Simulation summary

transition-state theory on optB88-vdW//r2SCAN+rVV10 (no better than guessing on published processes) gives the initial uptake of tricarbonyl(1,3-cyclohexadiene)ruthenium after the inhibitor (dimethylamino)trimethylsilane (100 Pa; a layer with a one-molecule gap in each cell wherever it stays, which leaves SiOCH with none) on bare Cu(111) versus methylated amorphous SiO2 (a model of SiOCH), with 2.8 Si-CH3 and 1.4 OH per nm² (10 Pa precursor partial pressure) (remark: r2SCAN+rVV10 missed its lab check on sticking probabilities; first steps on ideal surfaces, not a film's selectivity; one patch of a glass that a learned potential made; the limits are for a further step that takes 1 s or no time; the slab may have a lower form; this approach missed its lab check on selectivity) a lower bound on log10 of the ratio of uptake rates, Cu(111) to SiOCH, at 150 °C of 9.5, a lower bound on log10 of the ratio of uptake rates, Cu(111) to SiOCH, at 250 °C of 5.8, a lower bound on log10 of the ratio of uptake rates, Cu(111) to SiOCH, at 350 °C of 3.2, an orders of magnitude by which uptake on Cu(111) is faster than on SiOCH at 150 °C, upper limit of 13.3, an orders of magnitude by which uptake on Cu(111) is faster than on SiOCH at 250 °C, upper limit of 12.6 and an orders of magnitude by which uptake on Cu(111) is faster than on SiOCH at 350 °C, upper limit of 11.4.